Simulation summary

r2SCAN with HSE06 band edges run on WYN₃ (C2/c), interstitial H finished: transition level above valence band (+1/0) = 2.67 eV, transition level below conduction band (+1/0) = 0.71 eV